C13H14N2O3 [P-1] by r²SCAN+rVV10 => mean net atomic charge of C from Bader analysis 0.38 e, mean net atomic charge of H from Bader analysis 0.09 e, mean net atomic charge of O from Bader analysis -1.18 e, mean net atomic charge of N from Bader analysis -1.34 e
Yb4Zr3O12 [P1] by r²SCAN => mean net atomic charge of Yb from Bader analysis 2.15 e, mean net atomic charge of Zr from Bader analysis 2.67 e, mean net atomic charge of O from Bader analysis -1.38 e
C10H15NO2 [P-1] by r²SCAN+rVV10 => mean net atomic charge of C from Bader analysis 0.09 e, mean net atomic charge of H from Bader analysis 0.03 e, mean net atomic charge of O from Bader analysis -0.63 e, mean net atomic charge of N from Bader analysis -0.10 e
Na2Zn(PO4)(OH) [P21/c] by r²SCAN => mean net atomic charge of Na from Bader analysis 0.89 e, mean net atomic charge of Zn from Bader analysis 1.35 e, mean net atomic charge of H from Bader analysis 0.62 e, mean net atomic charge of P from Bader analysis 3.86 e, mean net atomic charge of O from Bader analysis -1.52 e